DFT results

compound  symmetry  case  method  remark  result
NiRh3Zn4  P4/mmm  (110) surface  RPBE  on (110), O next to Ni and Zn, H to Ni and Rh  E_ads(dissociated H2O, adjacent fragments, RPBE) -0.08 eV
Rh2Hg2B  Cmcm  -  DFT (r2SCAN)  another defect is cheaper  formation energy of the most stable exchange antisite pair 1.34 eV
Mg4VO5  I4/m  -  hybrid DFT (HSE06)  -  calculated smallest direct band-gap energy Eg,dir 3.25 eV; volumetric mass density 4.01 g/cm3; decomposition energy (negative if stable) 8 meV/atom
NdPt(102) surface  Pnma  -  DFT (r2SCAN)  -  specific surface energy 1.12 J/m^2
CaBPO5  P3_121  -  DFT (r2SCAN)  -  net magnetic moment μ 0.00 μB per atom
La2EuO3  P-3m1  -  r2SCAN+rVV10  -  shear modulus μ 68 GPa; elastic modulus (E) 174 GPa
Pd7Au5  C2/m  -  DFT (r2SCAN)  -  formation energy -0.09 eV atom⁻¹
Y4GaN3  P63/mmc  -  r2SCAN+rVV10  -  bulk modulus B 126 GPa